Calculated properties

1. Ca2Au7Ge (P-4m2): r²SCAN Bader volume averaged over Ca sites 13.9 Å3, Bader volume averaged over Au sites 23.6 Å3, Bader volume averaged over Ge sites 17.7 Å3